Calculated properties

Calculations on rutile TiO2 with 1 Si for Ti in 8 formula units ((110) film at 0% biaxial strain, space group C2/m) with GGA-PBEsol (remark: not checked against measurements; for one orientation of the dopants) yield a min. optical phonon freq. at Γ (24 atoms/cell, no NAC) of 72 cm⁻¹ and a maximum optical phonon frequency at Γ (24-atom cell, LO–TO splitting neglected) of 812 cm⁻¹.
With PBEsol molecular dynamics, we obtain for one impact of a neutral 25 eV He atom on clean W(100) (incident along the normal, on a line that passes 1.46 Å from W at the top and 1.59 Å from W at the top, slab at 0 K) (remark: not checked against measurements; the slab relaxed to another structure in this functional; one trajectory, not a mean) a kinetic energy of the reflected helium atom of 12.08 eV and a He energy retention on reflection of 48.3 %.
With PBEsol ΔSCF on r2SCAN+rVV10 geometries, we obtain for an N atom (in C8H25N4Zr; bonded to H, 2 C and Zr; donating an H bond to O) of reacted Zr(NMe2)4 (turned into C8H25N4Zr (with H from the slab, on O)) on α-quartz SiO2(0001) with 9.7 geminal silanols per nm² (coverage 0.70 per nm²) (remark: its lab check passed, but had no case like this; other products may be lower) a N 1s core-electron binding energy (CEBE) from the adsorbate-free substrate's vacuum level on a scale anchored to one measured line of 405.21 eV.
With ωB97M-V/SMD//B3LYP-D4, we obtain for the aqueous reaction of HF plus H₃O⁺ with SiF₃-OB(OH)₂ (a cluster representing borosilicate glass) that breaks the Si-O bond (associative route in 1 M pre-associated etchant with 3 extra explicit solvent waters) (remark: this method missed its lab check) a contribution of the gas-phase electronic energy to Δ‡G at T = 25 °C of -4.2 kJ/mol, a solvation part of ΔG_act (continuum model, T = 25 °C) of -26.2 kJ/mol, a zero-point energy contribution to the Gibbs free energy of activation at 25 °C of 17.4 kJ/mol, a thermal enthalpy contribution to ΔG‡ at 25 °C of -2.3 kJ/mol and a −TΔ‡S (25 °C) of 60.3 kJ/mol.